formula	case	functional	net spin on all the B atoms [electrons]	net spin on all the H atoms [electrons]	net spin on all the N atoms [electrons]
hexagonal BN	(N_{B} + Hᵢ) complex, charge -2, S = 1/2, close to C1 site symmetry, experimental lattice parameters	DD-PBE0 on HSE06 geometries	0.04	0.02	0.94